First-principles data

At the PBEsol level, ordered MoSe0.25Te1.75 (space group P3m1, no. 156) (uniaxial [1-100] strain of -0.5%) shows a hole mass (harmonic mean over directions) of 1.625 m_e.